{"compound": "adsorbate-free W (110) facet", "system": "N atom (bonded to 2 C and Si, and to W of the surface) of intact adsorbed SiMe3(NEt2), adsorbate coverage of 0.88 per nm²", "method": "PBEsol ΔSCF on r2SCAN+rVV10 geometries", "remark": "not checked against measurements", "core-level N 1s binding-energy shift (relative to N bonded to 2 C and Si in gaseous SiMe3(NEt2), after adding the adsorbate-free surface's work function) [eV]": 0.79}
{"compound": "ferroelectric orthorhombic HfO2", "system": "Si–Sc complex (Si_Hf–Sc_Hf), charge -2, spin 1/2, about C1 symmetry, nucleus: O with 1 Si at 1.69 Å, 1 Sc at 2.13 Å and 1 Hf at 2.17 Å, 1.69 Å from the atom with the most spin", "method": "DD-PBE0 on HSE06 geometries", "remark": "the electron may be partly the host's own", "isotropic hyperfine interaction with the oxygen-17 nucleus [MHz]": -47.2, "axial component of the ¹⁷O hyperfine tensor, (A∥ − A_iso)/2 [MHz]": -8.70, "integrated spin magnetization in the atom's Voronoi volume [electrons]": 0.053}
{"compound": "β-Ga2O3", "space_group": "C2/m", "system": "Pt on Ga's site, charge 0, spin 1/2, on the Ga site with 6 O at a mean 2.00 Å, about C1 symmetry, nucleus: Ga with 6 O at 1.94 to 2.06 Å, 3.1 Å from the atom with the most spin", "method": "hybrid DFT (HSE06)", "remark": "the isotropic part lacks core polarization", "gallium-69 hyperfine parameter along the principal axis of weakest coupling [MHz]": -14.2, "gallium-69 hyperfine parameter along the principal axis of second-strongest coupling [MHz]": -15.4, "⁶⁹Ga principal hyperfine coupling constant (largest in magnitude) [MHz]": -15.8}
{"compound": "bilayer of α-In2Se3-type In2Te3 (fourfold side down) in AbBcA BaAcB stacking", "system": "stacking listed bottom to top, anions in uppercase", "method": "optB86b-vdW", "remark": "not checked against measurements; rough, as the gap is nearly or fully closed; a layer's own planes slip at some shifts, so it may keep its form only by symmetry", "electrostatic potential offset between vacuum plateaus (top minus bottom) [mV]": -1393.5, "interlayer C-mode frequency (rigid-layer approximation) [cm⁻¹]": 11.4, "rigid-layer breathing mode frequency [cm⁻¹]": 18.8}